Simulation summary

La4Ru2MnFeSi4 (space group #121) / WC / calculated band gap: 0.0 eV
HfMoC (space group #156), (11-20)-oriented surface, slab thickness = 6.3 Å / DFT-PBEsol / work function: 3.4 eV
MgIn (space group #123), (110)-oriented surface, slab thickness = 13.9 Å / DFT-PBE / work function: 3.9 eV
Hf2TaC3 (space group #164) / SevenNet-l3i5 (machine-learned potential) / volume: 12 Å³ per atom
Ti2AlC MAX phase (space group P63/mmc), neutral Al vacancy, 32-atom cell / DFT-PBEsol / density of states within about 0.4 eV of the Fermi level: 0.499 states/eV per atom
Ge2BiSbTeSe4 (space group #8) / MACE-MPA-0 (machine-learned potential) / volume: 30 Å³ per atom
NbWSe2Te2 (space group P-6m2), Ta substituting for W, 1 in 4 / vdW-DF-C09 (remark: doubtful: it includes the strain energy of another functional's geometry) / substitution energy: -0.7 eV
Hf2TiN3 (space group #12) / PET-OMAD-S (machine-learned potential) / volume: 11 Å³ per atom
HfWTe8 (space group #89), (100)-oriented surface, slab thickness = 13.2 Å / DFT-PBE / work function: 4.7 eV
anatase TiO2 (space group I41/amd), neutral O vacancy, 30-atom cell, O-rich / DFT (LDA) (remark: doubtful: it includes the strain energy of another functional's geometry) / formation energy: 5.3 eV
Nb5C2N3 (space group #187) / DFT-PBEsol / density of states within about 0.4 eV of the Fermi level: 0.422 states/eV per atom
Fe2Co2PtNi (space group #38), (010)-oriented surface, slab thickness = 7.3 Å / DFT-PBEsol / surface energy: 2.7 J/m²
ε-FeSi (space group P213), (001) surface, 4.4 Å film / DFT-r2SCAN / magnetic moment: 1.1 μB per atom
H2CdO2 (space group #164), sheet, 4 layers thick / PBE+D3(BJ) / electron affinity: 2.5 eV
ordered Ge0.0625Si0.9375 (space group #156), P_Si defect (site 1 of 15), 1/45 substitution / DFT-HSE06 / calculated widest gap near the Fermi level: 0.562 eV / calculated gap between filled and empty levels: 0.000 eV
HfN (space group #139), neutral H_i defect, 32-atom supercell at -1% equibiaxial strain parallel to (001), Hf-rich growth conditions / PET-OMat-S (machine-learned potential) / formation energy: 1.5 eV
In2GaTe3 (space group #164), Sn_In defect, 25% Sn-doped / DFT-r2SCAN / density of states within about 0.4 eV of the Fermi level: 0.377 states/eV per atom
CeLaTe6 (space group Amm2) / DFT-r2SCAN (remark: doubtful: it includes the strain energy of another functional's geometry) / formation energy: -1.2 eV per atom
AuCuSn2 (space group #164), (10-10)-oriented surface, slab thickness = 7.5 Å / rev-vdW-DF2 / density of states within about 0.2 eV of the Fermi level: 0.561 states/eV per atom
CdAlGaS4 (space group #82) / DFT-PBEsol / static dielectric constant: 9
NbRu3 (space group #123), ε_biaxial = -1.6%, strain plane (001) / DFT-PBEsol / lattice constant a: 3.788 Å / lattice constant c: 3.919 Å
ordered Sn0.5Ge0.5N (space group #46), (010)-oriented surface, slab thickness = 3.8 Å / HSE06@PBE / calculated band gap: 1.7 eV
ordered EuS0.5Te0.5 (space group #123), (110)-oriented surface, slab thickness = 6.2 Å / DFT-PBE / calculated band gap: 0.0 eV
cubic BAs (space group #216), (110)-oriented surface, slab thickness = 8.5 Å / DFT-PBE / calculated band gap: 0.6 eV; vs experiment: BAs (cubic, F-43m): band gap = 2.1 eV (single crystal, (110) face, approximate, interior of cleaved surface, p-type, possible tip-induced band bending, scanning tunnelling spectroscopy)
Mo2WSe3Te3 (space group #8) / DFT-HSE06 (remark: doubtful: it includes the strain energy of another functional's geometry) / energy of mixing from MoSeTe and WSeTe in the R3m structure: -2.189 meV/atom
TaAl12, (001) film, ~8 Å thick, outermost Al replaced by In / DFT-HSE06 / calculated band gap: 0.0 eV
NaCl-type RbBr / SCAN / calculated smallest direct gap: 4.925 eV; vs experiment: band gap = 7.4 eV (rocksalt)
Hf3Rh3Si2Ge (space group #174) / DFT-PBEsol / volume: 16 Å³ per atom
CuNiAl2 (space group #123) / DFT (LDA) / volume: 12 Å³ per atom
CsAlO2 (space group #227), Ge_Al defect, 1/8 substitution / DFT-PBE (remark: doubtful: it includes the strain energy of another functional's geometry) / substitution energy: 5.6 eV
TaWCO (space group P3m1), (11-20) surface, 7.6 Å film / DFT-PBE / density of states within about 0.2 eV of the Fermi level: 0.432 states/eV per atom
AuCu3Sn4 (space group C2/m), (010) surface, 8.5 Å film / PET-OMat-S (machine-learned potential) / surface energy: 0.7 J/m²